Task: estimate the r2SCAN+rVV10 result for a surface N atom (bonded to H and Si, and to Zr of the adsorbate; accepting an H bond from N; 0.1 Å above the adsorbate-free surface's top heavy atom) beside the adsorbed product of the step N-Zr(NEtMe)3* + NH3 → N-Zr(NH2)(NEtMe)2* + HNEtMe (earlier: Zr(NEtMe)4 binds at N-H and loses NEtMe as HNEtMe) on β-Si₃N₄ (0001) facet functionalized with NH₂ at 6.0/nm² and NH at 6.0/nm² (0.67 nm⁻² coverage) (remark: the product may have lower forms).
Answer: bond length N-H 1.01 Å, bond length N-Si 1.70 Å, bond length N-Zr (to the adsorbate) 2.15 Å and hydrogen-bond length from H to its acceptor (accepted from N) 2.24 Å

Q: What does r2SCAN+rVV10 give for an N atom (in C2H8NSi; bonded to H, C and Si; accepting an H bond from O) of the adsorbed product of the step O-SiH2(NEt2)* → O-SiH2(NHEt)* + CH2=CH2 (earlier: SiH2(NEt2)2 binds at O-H and loses NEt2 as HNEt2) on OH-terminated amorphous SiO₂ (4.1 OH nm⁻²) (0.69 nm⁻² coverage) (remark: one small patch, and a learned potential made the glass; the surface is metastable, as it has a lower form; the product may have lower forms)?
A: The bond length N-H is 1.02 Å, the bond length N-C is 1.49 Å, the bond length N-Si is 1.75 Å, the hydrogen-bond length from H to its acceptor (accepted from O) is 1.68 Å and the height above the adsorbate-free surface's top heavy atom is -0.6 Å.